{"formula": "antiparallel bilayer of H-MoTe2 in AbA BaB stacking", "case": "sites lettered from the bottom, anions in capitals", "xc": "rev-vdW-DF2 in Quantum ESPRESSO on VASP's geometries", "remark": "not checked against measurements", "electrostatic potential step Δφ across the slab (vacuum above minus below) [mV]": -0.4}
{"formula": "a bilayer of H-MoSTe (Te-Mo-S from the bottom) on WSe2 midway between AbA BcB and AbA CaC stacking", "case": "sites lettered from the bottom, anions in capitals, strained to a common lattice", "xc": "HSE06-D3(BJ) on r2SCAN+rVV10 geometries", "remark": "not checked against measurements", "electrostatic potential step Δφ across the slab (vacuum above minus below) [mV]": -1539.0}
{"formula": "a 5-layer stack of WS2 in AbA BcB CbC BcB AbA stacking", "case": "sites lettered from the bottom, anions in capitals", "xc": "HSE06-D3(BJ) on r2SCAN+rVV10 geometries", "remark": "not checked against measurements", "electrostatic potential step Δφ across the slab (vacuum above minus below) [mV]": 0.0, "out-of-plane polarization P_2D (positive upward) [pC/m]": 0.000}
{"formula": "bilayer of MoSSe (S-Mo-Se from the bottom) on WSe2 midway between AbA BcB and AbA CaC stacking", "case": "sites lettered from the bottom, anions in capitals, strained to a common lattice", "xc": "rev-vdW-DF2", "remark": "not checked against measurements", "electrostatic potential step Δφ across the slab (vacuum above minus below) [mV]": 603.3}
{"formula": "parallel-stacked bilayer BN (Ab Bc registry)", "case": "under a vertical pressure of 2 GPa, sites lettered from the bottom, anions in capitals", "xc": "optB86b-vdW", "remark": "not checked against measurements", "electrostatic potential step Δφ across the slab (vacuum above minus below) [mV]": 199.0, "interlayer shear phonon frequency with the layers treated as rigid [1/cm]": 44.6, "rigid-layer compressional mode frequency [1/cm]": 114.4, "change in average atomic-site electrostatic potential from the bottom layer to the top layer [mV]": 193.0}
{"formula": "2L α-In2Se3 (AbBcA/BaCcB, tetrahedral sides outward)", "case": "at -4% biaxial strain, sites lettered from the bottom, anions in capitals", "xc": "HSE06-D3(BJ) on r2SCAN+rVV10 geometries", "remark": "not checked against measurements; a layer's own planes slip at some shifts, so it may keep its form only by symmetry", "electrostatic potential step Δφ across the slab (vacuum above minus below) [mV]": 11.4}